First-principles data

DFT-r2SCAN run on HfNi4Au (#216) finished: volume-normalized absorption cross section of a small nanosphere in water (400–700 nm) = 18 μm²/μm³, volume-normalized absorption cross section of a small nanosphere in water (700–1350 nm) = 3.5 μm²/μm³
r2SCAN shifted to the HSE06 gap run on CuGe2P3 (#9) finished: calculated offset of the absorption onset above the band gap = 0.58 eV, direct absorption onset at α = 10 μm⁻¹ = 1.88 eV, direct absorption coefficient at 589 nm = 25 per μm, η_max of an ideal 0.5 μm thick solar cell (direct transitions only) = 13.2 %
DFT-r2SCAN run on ScNi2B4 (#71) finished: bulk modulus (K) = 219 GPa
DFT-r2SCAN run on La5Si3P (P63/mcm) finished: solar-weighted absorptance of an optically thick sample = 54 %, VLT (10 nm film) = 27 %, bandwidth of hyperbolic dispersion = 0.00 eV, absorptive part ε_2 of the interband dielectric function averaged from 800 to 2500 nm = 23
DFT-r2SCAN run on CrRuIr4 (#12) finished: mean Cr Bader volume = 8.9 Å³, mean Ru Bader volume = 13.1 Å³, mean Ir Bader volume = 15.3 Å³
r2SCAN+U shifted to the HSE06 gap run on Y2Mn3Sb3O14 (C2/m) finished: long-wavelength refractive index = 1.95, electronic contribution to the dielectric constant = 3.79, RI at 589 nm = 1.98, static electronic birefringence = 0.057, birefringence at a wavelength of 589 nm = 0.064, V_d = 33
r2SCAN shifted to the HSE06 gap run on Li2MgPuS4 (#10) finished: n (λ = 589 nm, E at 44° to c) = 2.56, refractive index along the b axis at 589 nm = 2.79, index of refraction at 589 nm along a principal axis tilted 25° from a = 2.99
r2SCAN+U shifted to the HSE06 gap run on BaMo(BO3)2 (#2) finished: calculated offset of the absorption onset above the band gap = 1.41 eV, direct absorption onset at α = 10 μm⁻¹ = 4.23 eV, direct absorption coefficient at 589 nm = 0.35 per μm, η_max of an ideal 0.5 μm thick solar cell (direct transitions only) = 6.2 %
DFT-r2SCAN run on TlCuHfSe3 (#63) finished: energy above the ground-state hull = 0.0 meV per atom, cohesive energy of the solid = 4.32 eV/atom, theoretical density = 7.91 g/cm³, SOC-corrected formation energy = -0.971 eV/atom
r2SCAN+rVV10 run on PtTe2F (#12) finished: NN Te–F separation = 2.05 Å, NN Pt–Te separation = 2.66 Å
r2SCAN+rVV10 run on RbK2MnS4 (#121) finished: in-plane (ab) electron effective mass = 2.4 m₀, electron effective mass m_e* along the c direction = 8.6 m₀
DFT-r2SCAN run on Na2CuMgF6 (P21/c) finished: volume per atom = 11.3 Å³/atom
DFT-r2SCAN run on HfZr2NiAu2Al3 (#38) finished: N(E_F) with SOC = 0.36 per eV per atom
DFT-r2SCAN run on YHg3 (#194) finished: reflectance at 450 nm = 58 %, reflectance at 550 nm = 63 %, reflectance at 633 nm = 70 %, reflectance at 650 nm = 71 %
r2SCAN+U run on Li4CoFeO6 (#1) finished: calculated E_g (direct) = 0.83 eV
DFT-r2SCAN run on LaAcBiN (P4/nmm) finished: r2SCAN band gap without spin-orbit coupling = 0.13 eV